| Crystal | Space group | Case | Theory | Remark | Highest phonon wavenumber at q = 0 (without LO–TO splitting) [1/cm] |
|---|---|---|---|---|---|
| tetragonal ordered Cd$_{0.75}$Zn$_{0.25}$Se | I$\bar{4}$2m, no. 121 | - | DFT-r2SCAN | without LO-TO splitting | 202 |
| hexagonal F6 In1 Th1 Tl1 | P$\bar{6}$, no. 174 | -1.5% equibiaxial strain in (0001) | DFT-r2SCAN | without LO-TO splitting | 448 |
| ReFeB2 | Amm2 | - | DFT-PBEsol | without LO-TO splitting | 751 |
| orthorhombic CoB (cobalt monoboride) | Pnma, no. 62 | -1.5% equibiaxial strain in (010) | DFT-PBEsol | without LO-TO splitting | 693 |